DFT results

compound & method & result \\
\hline
WSTe on WSe2 & r²SCAN+rVV10 with HSE06 band edges & conduction band step from WSe2 to WSTe 0.498 eV \\
bilayer with PtSeS on top of PtS2 & r²SCAN+rVV10 with HSE06 band edges & conduction band step from PtS2 to PtSeS -0.326 eV \\
bilayer with SnSe2 on top of MoSe2 & r²SCAN+rVV10 with HSE06 band edges & conduction band step from MoSe2 to SnSe2 -1.209 eV \\
bilayer with GeSe on top of Sb2Te2Se & r²SCAN+rVV10 with HSE06 band edges & conduction band step from Sb2Te2Se to GeSe 1.264 eV \\
bilayer with ZrNBr on top of HfS3 & r²SCAN+rVV10 with HSE06 band edges & conduction band step from HfS3 to ZrNBr 0.234 eV \\
bilayer with PtS2 on top of MoxW1−xSe2 (x = 0.25) & r²SCAN+rVV10 with HSE06 band edges & conduction band step from Mo0.25W0.75Se2 to PtS2 -0.598 eV \\
bilayer with WSSe on top of ZrSe2 & r²SCAN+rVV10 with HSE06 band edges & conduction band step from ZrSe2 to WSSe 1.537 eV \\
bilayer with MoxW1−xS2 (x = 0.5) on top of PtSeS & r²SCAN+rVV10 with HSE06 band edges & conduction band step from PtSeS to Mo0.5W0.5S2 0.594 eV \\